* Rh(acac)(CO)2 adsorbed on Rh(111) precovered with 15.9 Zn per nm², 1.57 nm² cell, acac: acetylacetonate: rev-vdW-DF2 shortest bond from adsorbate Rh to surface Zn 3.03 Å, longest C-C bond length within the adsorbate 1.50 Å, Rh-O bond length within the adsorbate 2.05 Å, longest C-O bond length within the adsorbate 1.29 Å, Rh-C bond length within the adsorbate 1.85 Å